First-principles data

## trigonal GaO3Si (P-31m, trigonal)
r²SCAN+rVV10 results
volumetric mass density: 4.26 g/cc
E_hull (compound itself excluded from the hull): 45 meV atom⁻¹
E_coh: 5.75 eV/atom

## full-Heusler InNi2Sc
r2SCAN meta-GGA results
K_0: 133 GPa

## tetragonal Ag2SiTe4Zn (I-42m, tetragonal)
HSE06 hybrid DFT results
calculated min. direct gap: 0.96 eV

## hexagonal CTb2Te (P6_3/mmc, hexagonal)
Boltzmann equation in r²SCAN results
remark: without scattering by electrons; metallic, and in good metals electrons carry most of the heat; the lattice part leaves out scattering by electrons, so may be too high
lattice thermal conductivity anisotropy ratio κ_max/κ_min at room temperature (BTE, r2SCAN): 1.05
κ_lat along the lowest-conductivity axis (T = 300 K, BTE, r²SCAN): 5.42 W/m·K
average lattice thermal conductivity at room temperature from the Boltzmann transport equation with r2SCAN: 5.60 W/m·K
direction-averaged κ_L (r2SCAN, 300 K, 20 nm grains): 2.96 W/m·K

## monoclinic Cu2In3La3 (C2/m, monoclinic), (311) surface plane
r2SCAN meta-GGA results
workfunction: 3.4 eV

## trigonal GaO6SbTh (P312, trigonal)
r2SCAN meta-GGA results
E_f: -2.6 eV/atom

## trigonal Co6Ga5In (P-3m1, trigonal), gap: HSE06
r²SCAN, with independent particles results
absorber thickness for OD = 3 at λ = 193 nm: 33 nm
film refractive index at 193 nm: 2.43
film k at 193 nm: 3.07

## hexagonal K3As (tripotassium arsenide) (P6_3/mmc, hexagonal)
AMSET without the carriers' screening of phonons (r²SCAN's bands fitted to HSE06's, with spin-orbit coupling) results
ratio of POP to total scattering rate for electrons in the pristine crystal at T = 600 K: 99 %
thermoelectric power factor (PF) anisotropy ratio, best/worst axis, with electron doping optimised for the best axis (AMSET, T = 600 K): 1.3
AMSET-calculated best-axis power factor (PF) at 600 K, maximized over electron concentration: 3.1 μW/(cm K²)
electrical conductivity at an electron concentration of 10¹⁹ cm⁻³ and 600 K (AMSET): 69 S/cm
electron drift mobility μ computed using AMSET at a carrier density of 10¹⁹ cm⁻³ and 600 K: 43 cm2/V·s

## tetragonal SbScTi (P4/nmm, tetragonal)
r2SCAN meta-GGA results
net magnetic moment μ: 0.0 μ_B/atom

## monoclinic Cu4KMgO13V3 (P2_1/m, monoclinic)
PBEsol+U, on the structure from r²SCAN+U results
high-frequency dielectric constant: 4.81

## monoclinic Fe5Pd7 (C2/m, monoclinic)
r2SCAN meta-GGA results
V/N: 14 A^3/atom

## monoclinic InMg16Sr2 (Cm, monoclinic)
r2SCAN meta-GGA results
volumetric mass density: 2.34 g/cc
E_hull (compound itself excluded from the hull): 4 meV atom⁻¹
E_coh: 1.85 eV/atom
DOS at the Fermi level: 0.42 per eV per atom

## ferberite (ferrous tungstate) (P2/c, monoclinic)
r²SCAN+U results
thermal-conductivity-weighted median phonon mean free path Λ_50 at room temperature (Boltzmann transport, r2SCAN with Hubbard U): 13.6 nm
r2SCAN+U BTE 4ph share of heat-carrying phonon scattering at room temperature: 5.0 %

## La4MgMo2O12 (P-1)
r²SCAN+U results
thermal-conductivity-weighted median phonon mean free path Λ_50 at room temperature (Boltzmann transport, r2SCAN with Hubbard U): 35.1 nm
r2SCAN+U BTE 4ph share of heat-carrying phonon scattering at room temperature: 6.7 %
r2SCAN+U isotope effect P = κ_pure/κ_nat − 1 on the lattice thermal conductivity at room temperature: 0.15 %

## monoclinic BiO3Sr
r2SCAN meta-GGA results
r2SCAN-BTE κ_l ∥ a at room temperature: 1.94 W/m·K
phonon thermal conductivity along b at room temperature from r²SCAN Boltzmann transport calculations: 1.82 W/m·K
phonon thermal conductivity along the c axis at room temperature from r2SCAN Boltzmann transport calculations: 1.91 W/m·K
Λ at κ_cum/κ_L = 0.5 (r2SCAN phonon BTE, 300 K): 17.2 nm
mean κ_lat at room temperature with no phonon–isotope scattering (r2SCAN phonon BTE): 1.90 W/m·K
four-phonon contribution to the total scattering rate of heat-carrying phonons at room temperature (BTE, r2SCAN): 16.5 %

## tetragonal Ni13Ti3 (P4/mmm, tetragonal), (113) surface plane
DFT (PBEsol) results
E_surf: 2.6 J/m2

## triclinic Al3Ba3N5 (P-1, triclinic)
r²SCAN, from the elastic constants results
v_L (polycrystal): 5.61 km s⁻¹
shear-wave speed in the polycrystal: 2.99 km s⁻¹
elastic Debye temperature: 388 K

## cubic CuLi2Sb (F-43m, cubic), (221) surface plane
r2SCAN meta-GGA results
remark: may be polar
E_surf: 0.6 J/m2

## tetragonal Nb5O9Sr2 (P4/mmm, tetragonal)
r²SCAN, intrinsic part, bands filled at 300 K results
σ_SH (r2SCAN, spin ∥ spin current): 12 ħ/e S/cm
r2SCAN SHC: -10 ħ/e S/cm

## Cu2ZnGeTeS3 (P1), (010) surface
r2SCAN meta-GGA results
E_surf: 0.4 J/m2

## rhombohedral Ca2Ir3O8 (R-3m, rhombohedral), non-spin-polarized
r2SCAN meta-GGA results
V/N: 13 A^3/atom

## NaAu4Ga2 (P21/c)
r2SCAN meta-GGA results
K_0: 88 GPa

## triclinic V4O7 (tetravanadium heptoxide) (P-1, triclinic), temperature: 300
Boltzmann equation in the hybrid HSE06 results
mean relative phonon linewidth at room temperature (BTE, HSE06): 1.32 %
wave-like tunneling fraction of κ_L at room temperature from the Boltzmann transport equation with HSE06: 5.63 %

## Cs2LiNbS4 (Fddd)
r²SCAN+rVV10 with independent particles and HSE06's gap results
Abbe's number: 13.1
spread of the absorption onset energy E_onset between polarisations: 0.50 eV
IPA optical dielectric constant: 4.15
theoretical maximum solar cell efficiency for a film 500 nm thick: 1.4 %
absorption coefficient at 589 nm: 0.00 per μm

## orthorhombic Cs2Cu2Te4Ti (C222, orthorhombic)
r²SCAN+rVV10 results
lattice contribution to the thermal conductivity at room temperature, maximized over direction (Boltzmann equation, r2SCAN functional): 1.56 W/m·K

## As2TeSe2 (C2/m), temperature: 600, bands: hse06, doping: 19
r²SCAN's bands fitted to HSE06's (with spin-orbit coupling) results
signed HSE06+SOC energy gap of the underlying bands (negative = overlap): 0.92 eV

## Bi3FeMo2O12 (C2/c), temperature: 600
Boltzmann equation in r²SCAN+U results
r2SCAN+U BTE mode-averaged phonon linewidth normalized by frequency at 600 K: 6.88 %
κ_C/(κ_P + κ_C) at T = 600 K (r2SCAN+U phonon BTE): 54.71 %

## tetragonal Si4Ti5 (P4_12_12, tetragonal)
r²SCAN, at 300 K with vibrations results
phonon-corrected volume V at room temperature from the r2SCAN meta-GGA: 15.24 A^3/atom

## orthorhombic NbOTi2 (Cmmm, orthorhombic)
r2SCAN meta-GGA results
calculated VBM–CBM gap: 0.0 eV

## Ba2HfTiO6 (Fm-3m), temperature: 300
HSE06 hybrid DFT results
lattice thermal conductivity along the c axis at room temperature (BTE, HSE06): 6.58 W/m·K

## rhombohedral Cd4HgS5 (R3m, rhombohedral), temperature: 300, mass of: Hg, mass: 112.4
Boltzmann equation in r²SCAN, with Hg's mass set to 112.4 results
off-diagonal share of the phonon thermal conductivity at room temperature from r2SCAN Boltzmann transport with one atomic species assigned a different mass: 5.00 %
four-phonon scattering fraction for heat-carrying modes at room temperature from the Boltzmann transport equation with r2SCAN and an altered atomic mass for one element: 41.6 %
phonon MFP at 50% κ_L accumulation at room temperature from the r2SCAN BTE with the atomic mass of one element modified: 25.7 nm
BTE-calculated LTC along the a axis at room temperature using r2SCAN with one element assigned a different mass: 3.58 W/m·K
b-axis lattice thermal conductivity at room temperature (BTE, r2SCAN) with the atomic mass of one element changed: 3.58 W/m·K
κ_L along c at room temperature (r2SCAN BTE, mass of one atomic species changed): 2.34 W/m·K

## rhombohedral Co9ThZr2 (R-3m, rhombohedral), (01-18) surface plane
r2SCAN meta-GGA results
workfunction: 4.0 eV